DFT results

At the rev-vdW-DF2 level, the band of the Si-O stretch of OH bonded to Si (mixed with the bend of OH bonded to Si; motion of the slab's own bonds; the higher in wavenumber of 2 such; 4 modes per cell) on α-cristobalite SiO2(101) with 4.9 single silanols per nm² (1.6 nm² cell) shows a mean internuclear distance r of the bonds taking part in the stretch of 1.644 Å.
At the r²SCAN+rVV10//rev-vdW-DF2 level, the elementary step Mo(CH2CHCH2)3(CH2CHCH)* → Mo(CH2CHCH2)3* + CH2CHCH* on Mo(110) at an O precoverage of 9.1 nm⁻² (cell cross-section 1.75 nm^2) (remark: the same calculation in rev-vdW-DF2 missed its lab check on clean surfaces' barriers) shows an intrinsic activation energy of the surface step, from the adsorbed reactant of 0.50 eV and an Ea,rev (from separately adsorbed products) of 1.43 eV.
At the HSE06 level, Tc at the Si position (Tc_{Si}) in beta-trisilicon tetranitride (M_tot = 1 μ_B at q = -2, M_tot = 0 μ_B at q = -3, metastable state at q = -2) (remark: one charge is never the lowest (negative U); such values missed their lab check) shows a Franck–Condon energy EFC in final charge state -2, from the ground-state geometry of initial charge state -3 of 0.76 eV, a S (q = -2, from the q = -3 geometry) of 16, an effective phonon energy at charge -2, -2/-3 configuration coordinate of 37 meV, a Franck–Condon energy EFC in final charge state -3, from the ground-state geometry of initial charge state -2 of 0.77 eV, a S (q = -3, from the q = -2 geometry) of 16 and an effective phonon energy at charge -3, -2/-3 configuration coordinate of 39 meV.
At the HSE06 level, Ca at the Ga position complexed with Ca at the Ga position (Ca_{Ga}–Ca_{Ga}) in wurtzite gallium mononitride (charge -1, spin 1/2, about Cs symmetry, nucleus: Ga with 4 N at 1.93 to 1.95 Å, 4.66 Å from the atom with the most spin, mean of 2 alike) shows a ⁶⁹Ga quadrupolar coupling constant CQ of -4.02 MHz, an EFG asymmetry (Vxx − Vyy)/Vzz of 0.54, an integrated spin magnetization in the atom's Voronoi volume of 0.002 electrons, a p-orbital spin population in the atom's PAW sphere of 0.003 electrons and a d-orbital spin population in the atom's PAW sphere of 0.001 electrons.
At the optB88-vdW//rev-vdW-DF2 level, dissociation of adsorbed AlHI into AlH* and I* on Al-terminated ZrAl3(110) (D0₂₃ structure) (remark: this method puts whole depositions too far uphill) shows a reaction energy with each species adsorbed separately of -0.11 eV.
According to r2SCAN, C diffusion along the coincidence interface of Ru(0001) with Ta-terminated WC-type TaN(0001) (commensurate 16:13 interface supercell, rotated 13.9°, TaN strained 2.2%/2.2%) (remark: this method missed its lab check; an idealized interface; metastable, as the host can rebuild around the defect) has an activation energy for diffusion along [2-1-10] (including any defect formation energy) of 2.88 eV, an activation energy for diffusion along [01-10] (including any defect formation energy) of 2.88 eV, a change in diffusion activation energy from bulk to boundary (direction of lowest activation energy) of 1.42 eV and a ΔQ + E_seg for the direction of lowest activation energy, with ΔQ = Qgb − Q_bulk of -0.93 eV.
According to optB88-vdW//rev-vdW-DF2, the surface reaction Rh(CH2CHCH2)3(ads) + O(ads) → Rh(CH2CHCH2)2(ads) + CH2CHCH2O(ads) on Rh(111) (remark: this method puts whole depositions too far uphill) has a reaction energy with each species adsorbed separately of -1.30 eV.
At the PBEsol on r²SCAN geometries level, Sb_Zr substitutional defect in amorphous ZrB2 (sample mean, one value per site) (remark: not checked against measurements; a learned potential made the glass; some hops differ from the host atom's; sites were chosen for an easy hop of the host's atom) shows a vacancy binding energy, Eb, with a neighbouring Zr vacancy (positive if attractive) of 0.41 eV and an activation energy of the vacancy hop relative to that of Zr itself (difference in barriers minus vacancy binding) of -1.03 eV.